Calculated properties

optB88-vdW//rev-vdW-DF2 gives O–O bond breaking (O2* → 2 O*) on Ir(111) at an acac precoverage of 3.1 per nm² (1.61 nm² cell, acac: acetylacetonate) (remark: the same calculation in rev-vdW-DF2 missed its lab check on clean surfaces' barriers; the layer rearranges into a lower form than its reference; the layer has a lower arrangement that the search missed; the barrier may be far too high, as the path may not begin at the reactant's lowest pose; counts from the reactant's rearranged layer; the top may be too high, as its layer is in a higher form than the reactant's; the search may have missed a lower arrangement of the layer) a reverse barrier referenced to the products adsorbed separately of 2.50 eV.
RPBE//rev-vdW-DF2 gives MoO2Br2* dissociation to MoOBr2* + O* on O/Mo(110) with an initial coverage of 8.0 O atoms/nm² (1.12 nm² of surface per periodic cell) (remark: the barrier may be far too high, as the path may not begin at the reactant's lowest pose; the saddle has no imaginary mode on a rigid slab; the layer rearranges into a higher form than its reference, and a lower one may exist) a reverse barrier referenced to the products adsorbed separately of 0.67 eV, a transition-state energy referenced to the vapor-phase reactant of -0.88 eV and a change in transition-state energy from the clean surface, with both energies relative to the gas of 2.09 eV.
r2SCAN+rVV10//rev-vdW-DF2 gives the step HI* + Cl* → HCl* + I* on Ru(0001) with a preadsorbed Cl coverage of 7.9 nm⁻² (1.02 nm² of surface per periodic cell) (remark: the same calculation in rev-vdW-DF2 missed its lab check on clean surfaces' barriers; the barrier may be too high, as the path starts above the reactants' lowest state) a reverse barrier referenced to the products adsorbed separately of 1.31 eV.
optB88-vdW//rev-vdW-DF2 predicts that the reaction Co(CO)* → Co* + CO* on Co/Si-terminated CoSi(100) precovered with 13.7 Si per nm² (1.17 nm² of surface per periodic cell) (remark: the same calculation in rev-vdW-DF2 missed its lab check on clean surfaces' barriers; an adsorbed state may be short-lived; the barrier may be too high, as the path starts above the reactants' lowest state; the saddle has no imaginary mode on a rigid slab) has a reverse barrier referenced to the products adsorbed separately of 0.39 eV.
optB88-vdW//rev-vdW-DF2 predicts that CN* → C* + N* on N-precovered Rh(111) (6.0 N/nm²) (1.01 nm² of surface per periodic cell) (remark: the same calculation in rev-vdW-DF2 missed its lab check on clean surfaces' barriers; the layer rearranges into a lower form than its reference; the layer has a lower arrangement that the search missed) has a reverse barrier referenced to the products adsorbed separately of 1.59 eV.
rev-vdW-DF2 predicts that the dissociation of adsorbed MoO2Br2 into adsorbed MoO2Br and Br on O-covered, Si-terminated tetragonal MoSi2(112) (12.1 O nm⁻²) (1.24 nm² of surface per periodic cell) (remark: this method missed its lab check on clean surfaces' barriers; the surface itself rearranges; the layer has a lower arrangement that the search missed; the layer rearranges into a higher form than its reference, and a lower one may exist; may include a further rebuilding of the surface) has a reverse barrier referenced to the products adsorbed separately of 1.74 eV.
RPBE//rev-vdW-DF2 gives the reaction HI* → H* + I* on Al-terminated θ-CuAl2(001) precovered with 13.7 O per nm² (1.46 nm² cell) (remark: the surface itself rearranges; the layer rearranges into a lower form than its reference; the layer has a lower arrangement that the search missed; the barrier may be far too high, as the path may not begin at the reactant's lowest pose; the saddle has no imaginary mode on a rigid slab; counts from the reactant's rearranged layer; the top may be too high, as its layer is in a higher form than the reactant's; may include a further rebuilding of the surface; the saddle is mainly another motion than the bond's breaking) a reverse barrier referenced to the products adsorbed separately of 3.98 eV.
optB88-vdW//rev-vdW-DF2 gives the formation of Al(CH3)2* and H* from AlH(CH3)2* on the Al/Ni-terminated NiAl(110) slab with Al preadsorbed at an areal density of 12.8 nm⁻² (0.94 nm² of surface per periodic cell) (remark: the same calculation in rev-vdW-DF2 missed its lab check on clean surfaces' barriers; an adsorbed state may be short-lived; the surface itself rearranges; the top lies below the separated reactants or products) a reverse barrier referenced to the products adsorbed separately of -0.06 eV.
RPBE//rev-vdW-DF2 gives SiH3Br* → SiH3* + Br* on Si-terminated C54-TiSi2(111) (17.6 preadsorbed Si/nm²) (1.36 nm² of surface per periodic cell) (remark: the surface itself rearranges; the layer rearranges into a lower form than its reference; the layer has a lower arrangement that the search missed; counts from the reactant's rearranged layer; the search may have missed a lower arrangement of the layer) a reverse barrier referenced to the products adsorbed separately of 2.02 eV.